compound; system; theory; remark; bond length d(Si-C) [Å]; shortest Si–Si bond [Å]; maximum Si–Si bond length [Å]; d(Si–O_ads) [Å]
CH₃–Si(111) with 100% coverage of the atop sites; "surface Si atom (bonded to C and 2 Si, and to O of the adsorbate; 1.8 Å below the adsorbate-free surface's top heavy atom; one of 2 alike) beside reacted RuO4 (split into HORu (with H from the slab, on C) and 3 × O (on Si)), coverage 0.87 × 10¹⁴ cm⁻²"; r²SCAN+rVV10; other products may be lower; 1.87; 2.30; 2.33; 1.66